Calculated properties

crystal	symmetry	theory	modulus of rigidity (G) [GPa]	Young's modulus E [GPa]	experiment
Al7Zr18N12	Pmma	PBEsol	120	295	-
AgCo2Se4	Fd-3m	r2SCAN+rVV10	23	64	-
TaPd2Cu	Pmmn	r2SCAN	74	198	-
Al2Ti5N3	R-3m	r2SCAN	132	320	-
Ba5Bi2Te2	Cmcm	r2SCAN+rVV10	11	29	-
Li31MnO8SeCl15	P4mm	r2SCAN	27	66	-
Sr4Al6O13	I-43m	r2SCAN	29	80	-
Ni7Cu4Zn	P63	r2SCAN	73	193	-
Zn2GaO2N	Cmc21	r2SCAN	63	167	-
S4O11	P21	r2SCAN	4	10	-
TaW3	Pm-3n	r2SCAN	105	281	-
parakeldyshite (Na2ZrSi2O7)	-	r2SCAN	39	95	-
Ti10Mo6N15	P4/mmm	r2SCAN	177	446	-
pilsenite (Bi4Te3)	-	r2SCAN+rVV10	22	55	-
In2Se5	P212121	r2SCAN+rVV10	11	27	-
TlYSe2	R-3m	r2SCAN	25	64	-
Ba3Ir2O9	P63/mmc	r2SCAN	21	56	-
Co5Ge	P4/mmm	r2SCAN	78	204	-
Cs2MgGeCl6	Amm2	r2SCAN	15	37	-
CaPbMg14Te16	P-4m2	r2SCAN	9	25	-
Li3GaF6	Ia-3	r2SCAN+rVV10	33	84	-
SrFe3(PO4)3	Imma	r2SCAN+U	58	149	-
Ac2Te2O7	Fd-3m	r2SCAN	61	159	-
KAgGaAlO4	Pc	r2SCAN	36	95	-
orthorhombic LaFeO3	-	r2SCAN	81	211	Young's modulus = 213 GPa (ceramic)
NaCeGe2N4	I-4	r2SCAN	63	161	-
MoB6O12	R-3	r2SCAN+rVV10	27	56	-
Ni2V4MoO15	P-1	r2SCAN+U+rVV10	50	124	-
ScTi2N3	C2/m	r2SCAN	192	464	-
PbGe2O6	P-31m	r2SCAN+rVV10	100	256	-
Al7C3N3	P63mc	r2SCAN	113	281	-
Sr2PtGe3	Pmm2	r2SCAN	34	86	-